Computed values

LAK on r2SCAN geometries gives an O atom (bonded to 3 In and 1 Zn; 3.63 Å from the defect) at interstitial H (charge +1; as a hydroxyl; nearest metals Zn at 2.5 Å, In at 2.6 Å, In at 2.6 Å, In at 2.7 Å and Ga at 2.9 Å) in low-density amorphous InGaZnO₄ (5.53 g/cm³) (remark: such values missed their lab check; a learned potential made the glass) a ¹⁷O C_Q of -2.74 MHz.